First-principles data

crystal	space group	system	functional	result
GaNa3GeO5	P2_1/c, No. 14	-	r²SCANh	theoretical band gap 4.25 eV
MnCr2Se4	C2/m	-	r2SCAN	largest atomic moment 4.30 μB; magnetisation 0.00 T; lead of parallel spins over the best other order -8 meV per magnetic atom
Mn2SiO4	I-42d	double counting: following, kelvin: 600	PBEsol+DMFT at 600 K, paramagnetic	gap of the paramagnet by DMFT 4.2 eV; paramagnet's largest lasting local moment along one axis by DMFT 4.8 μB; largest instantaneous local moment along one axis by DMFT 4.86 μB
Ir2NpGe2	I4/mmm, No. 139	-	r2SCAN	volume 18.0 Å³/atom
LiN	Amm2, No. 38	without spin polarization	r2SCAN	energy of formation -0.37 eV/atom
Sn2InKSe6	P1, No. 1	-	r²SCAN+rVV10	volume 31.0 Å³/atom
NpRbCs2O5	Cmcm, No. 63	-	r2SCAN	energy of formation -2.34 eV/atom
Mn2CrTe3	P6322	-	r²SCAN+rVV10	energy of formation -0.47 eV/atom
VFe4CuO8	C2/m, No. 12	-	r²SCAN+U	density 5.21 g/cm³; energy above competing phases 69 meV/atom; states at Fermi level 0.16 per eV per atom
CuPb2O2Br	C2/m, No. 12	-	r²SCAN+rVV10	energy of formation -1.03 eV/atom
Ag3CoCl8	R-3	-	PET-OMat, quasi-harmonic to first order (on a structure that the potential relaxed and DFT didn't)	mean linear thermal expansion at 300 K by a learned potential 4.4 10⁻⁶/K; mean Grüneisen parameter at 300 K by a learned potential 0.09; thermal expansion along a at 300 K by a learned potential 19.7 10⁻⁶/K; thermal expansion along b at 300 K by a learned potential 19.7 10⁻⁶/K; thermal expansion along c at 300 K by a learned potential -26.2 10⁻⁶/K
V2AgK2F14	P2_1, No. 4	-	r²SCAN+U+rVV10	energy of formation -2.69 eV/atom